KLaCrO4 (Cmmm, no. 65) (ferromagnetic (001) sheets with alternating magnetization) was studied in PBE, where its density ρ equals 5.181 g cm⁻³ and its average nearest-neighbor distance equals 2.096 Å.

ZnGeHf2P4 (I-4, no. 82) was studied in PBE, where its density ρ equals 5.429 g cm⁻³, its average nearest-neighbor distance equals 2.462 Å, its cell parameter a equals 5.778 Å, its unit cell dimension c equals 11.34 Å and its average distance from the Hf site to its 4 nearest neighbors equals 2.522 Å.

Within PBE, KBiO2 (R-3m, no. 166) is found to have a density ρ of 6.455 g cm⁻³, an average nearest-neighbor distance of 2.546 Å, a cell parameter a of 3.627 Å, a unit cell dimension c of 18.98 Å and an average distance from the K site to its 6 nearest neighbors of 2.812 Å.

Ni2TeSe (P-6m2) was studied in PBE, where its density ρ equals 7.910 g cm⁻³, its average nearest-neighbor distance equals 2.570 Å, its cell parameter a equals 3.876 Å, its unit cell dimension c equals 5.227 Å and its average distance from the Ni site to its 8 nearest neighbors equals 2.597 Å.